First-principles data

reaction Ta(CH3)3Cl2(g) + 3/2 Si2H6(g) → TaSi2(s) + SiCl2(g) + 3 H2(g) + 3 CH4(g); r2SCAN+rVV10//rev-vdW-DF2 (remark: this method missed its lab check, putting depositions too far uphill); electronic reaction energy -2.69 eV; reaction free energy with each gas at 1 bar (200 °C) -4.83 eV; reaction free energy with each gas at 1 bar (300 °C) -5.28 eV; reaction free energy with each gas at 1 bar (400 °C) -5.73 eV
alpha-Al2O3 (space group R-3c, no. 167), V_O–N_O complex, charge 0, spin 1/2, about C1 symmetry, nucleus: Al with 5 O at 1.85 to 1.94 Å, with the most spin; HSE06; quadrupole coupling eQVzz/h of ²⁷Al 6.18 MHz; field-gradient asymmetry η 0.29; net spin on the atom (in its Voronoi cell) 0.261 electrons; net s spin on the atom (in its PAW sphere) 0.023 electrons; net p spin on the atom (in its PAW sphere) 0.036 electrons; net d spin on the atom (in its PAW sphere) 0.012 electrons
gas-phase ion-pair formation e⁻ + SnMeEt → SnMe⁺ + C2H5⁻ + e⁻; ωB97M-V//ωB97X-D3(BJ) (remark: not checked against measurements); thermochemical threshold energy at 0 K 9.12 eV
Hf0.5Zr0.5O2 (polar orthorhombic, Pca2_1) co-doped with Y on 6.25% and Ce on 3.12% of cation sites, with charge-compensating vacancies on 1.56% of the O sublattice, 0 GPa, Zr15Hf14Y2CeO63 quasirandom supercell, single configuration; PBEsol (remark: not checked against measurements); computed band gap (counting any defect levels) 1.78 eV
rutile-structured TiO2 with Ti-site Ge substitution (1 in 8 f.u.), (101)-oriented film fully strained on IrO2, P-1 symmetry, axes of the ideal rutile cell; r2SCAN+rVV10 (remark: not checked against measurements); lattice constant a 4.618 Å; lattice constant b 4.474 Å; lattice constant c 2.951 Å; volume per formula unit 30.48 Å³; largest deviation of a cell angle from 90° 0.2 degrees
isolated neutral As–I atom pair, most stable electronic state found, E = 0 for the dissociated atoms; scalar-relativistic CCSD(T) (remark: not checked against measurements); interaction energy (1.4 Å apart) 40.51 eV; interaction energy (1.5 Å apart) 26.70 eV; interaction energy (1.6 Å apart) 17.09 eV; interaction energy (1.8 Å apart) 5.888 eV; interaction energy (2 Å apart) 0.762 eV; interaction energy (2.2 Å apart) -1.373 eV
dissociation of gas-phase VOCl2⁺ into VCl2⁺ and O; ωB97M-V//ωB97X-D3(BJ) (remark: not checked against measurements; unsure, as CCSD(T) disagrees); dissociation energy at 0 K 4.50 eV
beta-Si3N4 (space group P63/m), vanadium (V, which isn't a vacancy) on Si's site, charge +1, atom: N with 2 Si at 1.77 Å and 1 V at 1.80 Å, 1.8 Å from the defect; r2SCAN ΔSCF (remark: such values missed their lab check); initial-state part of the N 1s shift (relative to the same site in the perfect crystal) 1.40 eV
gaseous ethanethiol (EtSH), S atom (bonded to H and C), molecule in isolation; HSE06 ΔSCF on r2SCAN+rVV10 geometries; core-level S 2p3/2 binding energy (from the vacuum level, calibrated to one measured line) 169.19 eV; core-level S 2p3/2 binding-energy shift (relative to S bonded to 2 H in gaseous H2S) -1.01 eV
silicon vacancy (V_Si) near the interface of SiO2 with (001)-oriented Si0.75Ge0.25 coherently strained to silicon, 3.3 Å from interface 2 on the Si0.75Ge0.25 side, at a site with 1 Ge and 3 Si nearest neighbours; HSE06 (remark: one site in one model; the defect moves or rebonds away from this site; this method missed its lab check); isotropic Si-29 hyperfine coupling of the atom with the most spin (charge state -1) -889.7 MHz
amorphous In2O3, 10 non-hydroxyl O atoms (those within 4 Å of the defect) at interstitial H (charge -1; as a hydroxyl; nearest metals In at 2.7 Å, In at 2.7 Å, In at 2.8 Å, In at 3.0 Å and In at 3.1 Å); r2SCAN (remark: not checked against measurements; a learned potential made the glass; it may ionize in a larger cell; metals trap two of the electrons, and in HSE06 such forms are almost never as stable as charge +1; without the cell's charged background, about 0.2 eV higher per unit of positive charge); mean initial-state O 1s binding-energy shift (relative to the same atoms without the defect) 0.00 eV
CH3C(CH2)CH3 adsorbed on the Ru (0001) facet; r2SCAN+rVV10//rev-vdW-DF2 (remark: the same calculation in rev-vdW-DF2 missed its lab check on binding energies); harmonic free energy of adsorption at 10 Pa (200 °C) -0.54 eV; harmonic free energy of adsorption at 10 Pa (300 °C) -0.26 eV; harmonic free energy of adsorption at 10 Pa (400 °C) 0.01 eV
Dy-doped brookite TiO2 (2 Dy on Ti sites and 1 oxygen vacancy per 16 f.u.), most stable configuration found, fully relaxed cell, P1 symmetry; r2SCAN+rVV10 (remark: not checked against measurements; the brookite cell is partly reconstructed; the brookite cell's phonons weren't tested); shortest lattice constant 5.220 Å; middle lattice constant 5.533 Å; longest lattice constant 9.506 Å; volume per formula unit 34.29 Å³; largest displacement from an ideal site 0.65 Å
reaction of NH2O⁻(aq) with the low-k SiOCH model cluster Si(OH)3-CH3 that cleaves the Si–C bond, 3 added explicit waters, c(etchant) = 1 mol/L, along the associative path; ωB97M-V/SMD//B3LYP-D4 (remark: this method missed its lab check; B3LYP-D4 and ωB97M-V disagree, so the saddle may be misplaced); Gibbs energy barrier at 25 °C (largest rise from the reactants or any minimum reached first) 136.2 kJ/mol; log10 of the Eyring rate per bond in s⁻¹ (25 °C, 1 mol/L of etchant) -11.1; log10 of the second-order Eyring rate constant per bond in L mol⁻¹ s⁻¹ (25 °C, dilute limit) -8.9
bare W(110), AlCl3 adsorbed on a full inhibitor layer of butanethiol (bound by BuSH → C4H9* + S* + ½ H2; 2.7 per nm²), less one molecule per cell,, 1.48 nm² cell, gas at 10 Pa; transition-state theory on rev-vdW-DF2//r2SCAN+rVV10 (remark: not checked against measurements; with estimated vibrations); log10 of the equilibrium fractional coverage by the intact molecule, ignoring reactions (250 °C) 0.0
gas-phase reaction GeMe3(NEtMe) → GeMe2(NEtMe) + Me; a collision-limit estimate on CCSD(T)//PBE0-D3(BJ) (remark: not checked against measurements); log10 of an upper bound on the high-pressure rate constant in s⁻¹ (200 °C) -17.2; log10 of an upper bound on the high-pressure rate constant in s⁻¹ (300 °C) -11.0; log10 of an upper bound on the high-pressure rate constant in s⁻¹ (400 °C) -6.6
YAG (Y3Al5O12) (space group Ia-3d), interstitial Cu; r2SCAN with HSE06 band edges (remark: a lower state may be missing; less sure for a partly filled d or f shell; an unsure finite-size correction; the carriers may be the host's own; a charge may not be stable; the host's gap may be too narrow); transition level above valence band (+3/+2) 0.69 eV; transition level below conduction band (+3/+2) 5.56 eV
clean Cu(111), O atom (in C5O5W; bonded to C; one of 5 alike) of reacted W(CO)6 (split into C5O5W (on Cu) and CO (on Cu)), coverage 1.14 × 10¹⁴ cm⁻²; r2SCAN ΔSCF on r2SCAN+rVV10 geometries (remark: its lab check passed, but had no case like this; other products may be lower; a charge-transfer final state, so the main line may lie higher); core-level O 1s binding energy (from the Fermi level, calibrated to one measured line) 532.43 eV
β-Ga2O3 (010), clean surface, top Ga atom (originally bonded to 3 O) carrying 1 OCH3 (the surface has 1 H on its O atoms), cell area 1.37 nm²; r2SCAN+rVV10 (remark: the surface is metastable, as it has a lower form); Bader charge of the Ga atom 1.94 e; total Bader charge of the ligands -0.62 e; outward displacement of the Ga atom 0.33 Å; length of the Ga atom's shortest bond to the surface 1.78 Å; number of the Ga atom's remaining bonds to the surface 3
monoclinic Hf0.5Zr0.5O2, space group P21/c, with Ge substituted on 6.25% of the cation sublattice, Hf15Zr15Ge2O64 SQS supercell, one configuration, matched to the polar phase's (111) plane at +3% biaxial strain, own lowest-energy orientation; r2SCAN+rVV10; mean Born effective charge of Ge 4.45 e; mean Born effective charge of Hf 5.18 e; mean Born effective charge of Zr 5.27 e; mean Born effective charge of O -2.59 e
AlHMe2 adsorbed on bare NiSi(010), in the setting Pnma, whose b is the shortest axis, molecularly adsorbed at 0.89 per nm²; rev-vdW-DF2 (remark: may include a relaxation of the slab itself; partly dissociated, with a bond stretched by over 18%; the thin slab distorts; the surface is metastable, as it has a lower form; at best metastable, as a reacted form is lower in r2SCAN+rVV10); shortest bond from adsorbate H to surface Si 1.56 Å
Ga-O bond scission by aqueous HF2⁻ in Ga(OH)2(H2O)-OSi(OH)3 (a model cluster for Ga silicate), 3 additional explicit water molecules, 1 M etchant, pathway in which the metal first binds the incoming group; r2SCAN-D4/SMD//B3LYP-D4 (remark: this method missed its lab check; the metal has fewer neighbors than in many solids, so may react far more easily than its film; the metal may hold too few waters; ωB97M-V's barriers on metals are below measured ones; forms with a further bridge, which can be much lower, were left out); Gibbs energy barrier at 25 °C (largest rise from the reactants or any minimum reached first) 34.7 kJ/mol; log10 of the Eyring rate per bond in s⁻¹ (25 °C, 1 mol/L of etchant) 6.7
an O vacancy holding two H in amorphous In-Ga-Zn oxide (In:Ga:Zn = 2:1:2), mean over sites; HSE06 + transition-state theory with r2SCAN prefactors (remark: a learned potential made the glass; not checked against measurements); log10 of the lowest-barrier hop's rate per second (charge 0, H moves among the metals, at 100 °C) 5.4; log10 of the lowest-barrier hop's rate per second (charge 0, H moves among the metals, at 250 °C) 7.6; log10 of the lowest-barrier hop's rate per second (charge 0, H moves among the metals, at 400 °C) 8.8
gas-phase dissociative ionization e⁻ + Sb(iPr)Cl2 → SbCl2⁺ + iPr + 2 e⁻; r2SCAN-D4//ωB97X-D3(BJ) (remark: not checked against measurements); thermochemical threshold energy at 0 K 10.36 eV
gas-phase reaction Pd(acac)2 + HF → PdF(acac) + Hacac, acac: acetylacetonato; PBE0-D3(BJ) (remark: not checked against measurements; the saddle lies below the separated products; the barrier from the reactants' complex may be much higher); activation enthalpy at 298 K (one step, from separated reactants) 62.8 kJ/mol; activation entropy at 298 K and 1 bar (one step, from separated reactants) -126 J/(mol K)
abstraction SiF4(g) + H(g) → SiF3(g) + HF(g); ωB97M-V//ωB97X-D3(BJ); reaction enthalpy at 298 K 123.1 kJ/mol; Gibbs energy of reaction at 100 °C and 1 bar 101.4 kJ/mol; Gibbs energy of reaction at 200 °C and 1 bar 95.8 kJ/mol; Gibbs energy of reaction at 300 °C and 1 bar 90.4 kJ/mol; Gibbs energy of reaction at 400 °C and 1 bar 85.2 kJ/mol
HfO2 (space group P42/nmc), B on O's site; r2SCAN with HSE06 band edges (remark: an unsure finite-size correction; the host's gap may be too narrow); transition level above valence band (+5/-3) 4.44 eV; transition level below conduction band (+5/-3) 1.92 eV
zinc-blende BN, Mg_i center; r2SCAN; Bader charge of the Mg atom (defect charge +2) 1.66 e; Bader charge of the Mg atom (defect charge +1) 1.66 e; Bader charge of the Mg atom (defect charge 0) 1.67 e
the gas-phase ion-pair formation e⁻ + CH2=CF → C2HF⁺ + H⁻ + e⁻, parent molecule: 1-fluorovinyl radical; ωB97M-V//ωB97X-D3(BJ) (remark: not checked against measurements); thermochemical threshold energy at 0 K 12.38 eV
amorphous WO3 with 4.1 × 10¹⁴ OH/cm² (model of W native oxide), reaction MoCl5 → MoCl4* + Cl* at a full inhibitor layer of butanethiol (bound by BuSH + OH* → C4H9S* + H2O; 4.1 per nm²), supercell area of 1.46 nm²; optB88-vdW//r2SCAN+rVV10 (remark: not checked against measurements; from a constrained structure, not a true saddle; one patch of a glass that a learned potential made); transition-state energy (relative to the separated reactants) -0.92 eV; shift of the transition-state energy by the inhibitor (inhibited less uninhibited surface, each at its best site) -0.11 eV
aqueous half-reaction [MoO(OH)3(H2O)] + H2O + e⁻ ⇌ [Mo(OH)5(H2O)]⁻; ωB97M-V/C-PCM//B3LYP-D4 with no outer waters and a literature proton hydration energy (remark: the same calculation in ωB97M-V/SMD missed its lab check); standard reduction potential vs SHE -0.90 V
isolated neutral Rb–Tc atom pair, for the lowest-energy unrestricted determinant found; scalar-relativistic r2SCAN (remark: the basis may hold a barely bound electron too tightly); net number of unpaired spins (0.35 Å apart) 2